Compound, Symmetry, Functional, Calculated minimum vertical gap between the valence and conduction bands [eV]
Cd2SbAs, P21/c, HSE06, 0.76